First-principles data

BaInP (P3m1) by HSE06 => computed least direct gap 0.78 eV, computed band gap with spin-orbit coupling 0.75 eV
orthorhombic TlI by HSE06 => computed least direct gap 2.62 eV, computed band gap with spin-orbit coupling 2.15 eV, computed least direct gap with spin-orbit coupling 2.28 eV; vs experimental value: band gap 2.8 eV, band gap 2.79 eV
Ba2PdAu (P4/mmm) by r2SCAN => reflectance (450 nm) 53 %, reflectance (550 nm) 44 %, reflectance (633 nm) 44 %, reflectance (650 nm) 45 %
RbLiU2Se5 (No. 140) by r2SCAN+rVV10 => formation energy -1.6 eV/atom
Rb3PrAc2Se6 (No. 12) by r2SCAN+rVV10 => electron mass (along b) 0.46 m_e, electron mass (at 9° from the normal to the ab plane) 0.59 m_e, electron mass (at 9° from a) 0.76 m_e
Y6NiBr10 (No. 2) by r2SCAN+rVV10 => shear modulus 15.2 GPa, Young's modulus 37.6 GPa, Poisson ratio 0.24, density 4.50 g/cm³, hydrostatic bulk modulus 22.6 GPa, universal anisotropy index 1.0
AcAuGa6 (No. 123) by r2SCAN => mean Bader charge (Ac) 1.65 e, mean Bader charge (Au) -1.11 e, mean Bader charge (Ga) -0.09 e
BaV6O11 (No. 63) by r2SCAN+U => hole mass (along c) 3.9 m_e, hole mass (along b) 4.1 m_e, hole mass (along a) 5.7 m_e